Simulation summary

gas-phase insertion pathway from MoCl₄ + SiHCl to Mo(SiHCl₂)Cl₃ by ωB97M-V//ωB97X-D3(BJ) (remark: this method missed its lab check on transition metals' reaction enthalpies) → heat of reaction ΔH at 298 K -205.1 kJ/mol, free enthalpy of reaction Δ_rG at 100 °C and 1 bar -145.0 kJ/mol, free enthalpy of reaction Δ_rG at 200 °C and 1 bar -128.0 kJ/mol, free enthalpy of reaction Δ_rG at 300 °C and 1 bar -111.0 kJ/mol, free enthalpy of reaction Δ_rG at 400 °C and 1 bar -94.1 kJ/mol
fluorinated monoclinic HfO2(-111), with 18.3 F per nm², surface F atom (bonded to 2 Hf; level with the adsorbate-free surface's top heavy atom; one of 2 alike) beside intact adsorbed HfCp(NMe2)3, coverage 0.76 per nm² by r2SCAN on r2SCAN+rVV10 geometries (remark: the surface is metastable, as it has a lower form; a bond of the surface opens) → ground-state partial charge on F from Bader analysis -0.74 e, Bader charge on core-ionised F, counting the hole's positive charge 0.00 e, initial-state ΔBE(F 1s) range across like atoms (max − min) 0.29 eV
monoclinic ZrO₂, nearest-neighbor F_O–Y_Zr pair, charge +1, spin 1/2, on the O site with 3 Zr at a mean 2.09 Å, about C1 symmetry, nucleus: O with 3 Zr at 2.05 to 2.18 Å, 2.82 Å from the atom with the most spin by r2SCAN on HSE06 geometries → e²qQ/h for ¹⁷O -1.27 MHz, N↑ − N↓ in the atom's Voronoi cell 0.059 electrons
gaseous TiCl3(dmp), name: trichloro(3-dimethylaminopropyl)titanium by G0W0@ωB97X-D3(BJ)//ωB97X-D3(BJ) (remark: not checked against measurements) → electron binding energy of occupied level 19, numbered downward from the highest with degenerate levels taken together 22.6 eV, electron binding energy of occupied level 20, numbered downward from the highest with degenerate levels taken together 23.8 eV, electron binding energy of occupied level 21, numbered downward from the highest with degenerate levels taken together 23.8 eV, electron binding energy of occupied level 22, numbered downward from the highest with degenerate levels taken together 24.2 eV, electron binding energy of occupied level 23, numbered downward from the highest with degenerate levels taken together 25.2 eV, electron binding energy of occupied level 24, numbered downward from the highest with degenerate levels taken together 29.7 eV
aqueous-phase H₂O₂ oxidation of the SiH(SiH₃)₂-SiH₃ cluster model of Si at its Si-Si bond, 2 extra explicit H2O, [etchant] = 1 M, multistep oxidation pathway by DLPNO-CCSD(T)/CBS//B3LYP-D4 plus ωB97M-V/SMD solvation (remark: this method missed its lab check; the change with temperature is unreliable) → log10 of the reaction rate per bond in 1/s from the Eyring equation at 80 °C with 1 M etchant -8.6
N on Si's site near the interface of SiO2 on Si0.75Ge0.25(001) strained to Si, located in Si₀.₇₅Ge₀.₂₅, interface 1 at a distance of 2.4 Å by TASK (remark: one site in one model; includes a wider rearrangement of the stack; the same calculation in HSE06 missed its lab check) → (0/-1) charge transition level above the VBM of Si₀.₇₅Ge₀.₂₅ 0.54 eV
product complex of the gas-phase protolysis Hf(N(CH3)2)3Cp + HCl → Hf(N(CH3)2)2CpCl + HN(CH3)2, singlet spin state by ωB97X-D3(BJ) → length of the Hf–N bond that is cleaved in the reaction 2.50 angstrom, MBO(Hf–N) for the bond broken during the reaction 0.31, length of the H–Cl bond that is cleaved in the reaction 2.58 angstrom, MBO(H–Cl) for the bond broken during the reaction 0.02, d(Hf–Cl) for the bond formed by the reaction 2.50 angstrom, bond order (Mayer) of the Hf–Cl bond formed on going from reactants to products 0.84
In1 P1, nearest-neighbor Be_In–Si_In pair, charge 0, Cs symmetry, local vibrational mode: the 5th highest of 12 found about its light atoms by r2SCAN (remark: further local modes may be missing; the cell may be too small) → harmonic vibrational wavenumber 397 cm^-1, ω_harm (defect ²⁸Si → ³⁰Si) 389 cm^-1
pristine anatase TiO₂(101), surface Ti atom (bonded to 5 O, and to C of the adsorbate; 0.7 Å below the adsorbate-free surface's top heavy atom) beside intact adsorbed AlMe3, surface concentration Γ = 0.86 nm⁻² by PBEsol ΔSCF on r2SCAN+rVV10 geometries (remark: its lab check passed, but had no case like this; less sure, as electrons probably drifted into a level that the hole pulls down; less sure for a transition metal in a compound) → ΔE_B(Ti 2p3/2) relative to the substrate line -0.10 eV
amorphous In-Ga-Zn oxide (In:Ga:Zn = 3:2:1), O atom (bonded to 2 In and 2 Ga; 2.65 Å from the defect) at an O vacancy holding one H (charge +1; as H on metal; the missing O was bonded to 1 In, 1 Ga and 2 Zn; nearest metals In at 2.0 Å, Zn at 2.1 Å, Zn at 2.3 Å, Ga at 2.5 Å and In at 3.6 Å) by HSE06 on r2SCAN geometries (remark: such values missed their lab check; a learned potential made the glass; includes a lasting rearrangement of the glass) → ¹⁷O C_Q 4.94 MHz
T-phase (P42/nmc) Hf₀.₅Zr₀.₅O₂ (100) film with 8 layers of metal ions and vacuum on both sides, Miller indices referred to a 3.6 × 3.6 × 5.2 Å cell, alternating Hf and Zr planes, 3 HCl adsorbed per 37 Å² cell on each surface by r2SCAN+rVV10 (remark: not checked against measurements; some molecules are loosely bound and turn easily; sensitive to the arrangement of H; the k-mesh can miss a band edge) → mean ionization potential (IP) of the top and bottom surfaces 7.84 eV, electron affinity referenced to the mean vacuum level of the two surfaces 3.76 eV, computed E_g (counting any surface states) 4.09 eV
Ga1 N1, nearest-neighbor Li_Ga–P_N pair, charge -1, spin 1/2, about C3v symmetry, nucleus: Ga with 4 N at 1.94 to 1.95 Å, 4.72 Å from the atom with the most spin, mean of 6 alike by HSE06 (remark: the isotropic part lacks core polarization) → isotropic hf interaction constant a of ⁶⁹Ga -4.25 MHz, anisotropic part (A∥ − a_iso)/2 of the ⁶⁹Ga hyperfine interaction 0.64 MHz
amorphous In-Ga-Zn-O (In:Ga:Zn = 1:2:1), O atom (neighbours Ga at 1.78 Å (which has 4 O), Ga at 1.80 Å (4 O); 3.77 Å from the defect) at an O vacancy (charge 0; the missing O was bonded to 1 In and 2 Ga; nearest metals Ga at 1.4 Å, Ga at 1.5 Å, In at 3.3 Å, In at 3.4 Å and Ga at 3.5 Å), 1 eV broadening, energies calibrated against the measured ZnO peak by LAK with a full core hole on r2SCAN geometries (remark: such values missed their lab check; a learned potential made the glass; includes a lasting rearrangement of the glass) → oxygen K-edge XAS onset (0.25 Mb cross-section threshold) 531.64 eV, intensity-weighted mean energy of the O K-edge absorption (528–548 eV) 538.57 eV, O K-edge NEXAFS peak position (1st of 4) 534.3 eV, O K-edge absorption peak energy (2nd of 4 peaks) 537.8 eV, O K-edge absorption peak energy (3rd of 4 peaks) 544.4 eV, energy position of peak 4 of 4 in the O K-edge X-ray absorption near-edge structure 547.1 eV
N substituting for O, with H added, near the a-Al₂O₃/a-InGaZn₄O₇ interface, z = 0.3 Å into amorphous Al₂O₃, with z = 0 at interface 1 by r2SCAN (remark: one site in one model; one charge is only metastable; the same calculation in HSE06 missed its lab check) → (0/-1) charge transition level above the a-InGaZn₄O₇ VBM 4.72 eV, (0/-2) charge transition level above the a-InGaZn₄O₇ VBM 3.08 eV, (-1/-2) charge transition level above the a-InGaZn₄O₇ VBM 1.44 eV
Ge at the Cu(111)/bilayer graphene coincidence interface, one solute atom per 0.66 nm², matched at 12:13 surface cells, rotated by 16.1°, graphene strained by -1.5% and -1.5% by r2SCAN+rVV10 (remark: the same calculation in r2SCAN missed its lab check; an idealized interface, with no sites tried inside the graphene) → Rice-Wang strengthening energy per solute atom (positive = strengthening, negative = embrittling), solute remaining on the Cu surface -0.11 eV, change in the Griffith work of interfacial separation due to the solute (solute on the Cu fracture surface) -0.03 J m⁻²
fully OH-covered Si-face 4H-SiC(0001) surface (one OH on each surface Si), band of the bend of OH bonded to Si (9 modes per cell) at the reacting site before the step O-H* + MoO2Cl2 → O-MoO2Cl* + HCl, 1.0 nm² supercell by r2SCAN+rVV10 (remark: not checked against measurements; an idealized termination) → surface-normal component of the infrared intensity per cell 300 km/mol
exchange reaction SiBr₄(g) + SiCl₄(g) → SiBr₃Cl(g) + SiBrCl₃(g) by PW6B95-D3(BJ)//ωB97X-D3(BJ) (remark: not checked against measurements) → heat of reaction ΔH at 298 K 1.6 kJ/mol
a free-standing (111) film of 6 cation layers cut from polar orthorhombic (Pca21) Hf0.5Zr0.5O2, polar axis c, Hf and Zr in alternate planes, 1×2 cell, with 2 × (OH⁻ added on the positive face and H⁺ added on the negative face), doped with 2 La for Hf and 1 O vacancy per 91 Å² cell, dopants in the outermost cation layer at the polarization's positive face by PBEsol on r2SCAN+rVV10 geometries (remark: not checked against measurements; includes a lasting rearrangement of the host) → La solution energy with hexagonal La₂O₃ as reactant and monoclinic HfO₂ as product -1.527 eV per La
reaction Ru(dmbd)(CO)3* → Ru(CO)3* + dmbd* on Ru(10-15) precovered with 5.9 O per nm², 1.69 nm² cell, dmbd: 2,3-dimethylbutadiene by rev-vdW-DF2 (remark: this method missed its lab check on clean surfaces' barriers; the layer rearranges into a higher form than its reference, and a lower one may exist; the search may have missed a lower arrangement of the layer; a lower path, on which other bonds change too, may exist; DFT didn't follow the whole path) → activation barrier relative to the adsorbed reactant 1.16 eV, E_TS − E(gas-phase reactant) -2.08 eV
unpassivated germanium (100) in the p(2×2) tilted-dimer structure, C atom (bonded to 2 O and C, and to Ge of the surface) of intact adsorbed CF3COOH, surface concentration Γ = 0.78 nm⁻² by PBEsol ΔSCF on r2SCAN+rVV10 geometries (remark: not checked against measurements) → ΔE_B(C 1s) relative to C coordinated by 2 O and one C in CF₃COOH gas -4.69 eV
amorphous In-Ga-Zn-O (In:Ga:Zn = 4:1:1), O atom (bonded to 2 In and 2 Ga; 3.21 Å from the defect) at an O vacancy holding one H (charge +1; as H on metal; the missing O was bonded to 4 In; nearest metals In at 2.1 Å, In at 2.3 Å, In at 2.5 Å, In at 2.6 Å and Ga at 3.3 Å) by LAK on r2SCAN geometries (remark: such values missed their lab check; a learned potential made the glass) → ¹⁷O C_Q 4.23 MHz
Ir(acac)3* → Ir(acac)2* + acac* on Zn-precovered Ir(111) (15.5 Zn/nm²), 1.61 nm² cell, acac: acetylacetonate by optB88-vdW//rev-vdW-DF2 (remark: the same calculation in rev-vdW-DF2 missed its lab check on clean surfaces' barriers; the clean surface was searched harder than the layer; it binds differently on the clean surface; the clean surface's value is doubtful) → E_TS(covered) − E_TS(clean), both relative to the gas phase 2.18 eV
amorphous Hf2Si2O5N2, one N2 molecule, at one cell's bottleneck, in a ring of 2 Hf, 4 Si, 2 N and 4 O atoms, centred 1.79 Å from the nearest atom of the undisturbed glass, closest contact N to O 2.28 Å by r2SCAN+rVV10 (remark: not checked against measurements; a learned potential made the glass; for the intact gas, which may also react with the glass) → permeation energy barrier ΔE_perm (top of the easiest pathway through the glass, with the free gas as zero) 2.65 eV, diffusion barrier (highest point on the lowest-barrier path through the glass, relative to the lowest-energy site) 2.64 eV, ZPE-corrected minus uncorrected permeation barrier 0.07 eV
amorphous oxide of In and Zn in the atomic ratio 1:5, Zn atom (bonded to 4 O; to 5 O without the defect; 2.28 Å from the defect) at interstitial H (charge +1; as a hydroxyl; nearest metals Zn at 2.3 Å, Zn at 2.4 Å, Zn at 2.8 Å, Zn at 2.8 Å and Zn at 2.8 Å) by HSE06 on r2SCAN geometries (remark: such values missed their lab check; a learned potential made the glass) → C_Q(⁶⁷Zn) 27.2 MHz